Calculated properties

crystal, space group, functional, excess of the least direct gap over the band gap by DD-r2SCANH [eV]
AlF3, I4132, DD-r²SCANH, 0.05
cubic BiGaO3, -, DD-r²SCANH with spin-orbit coupling, 0.42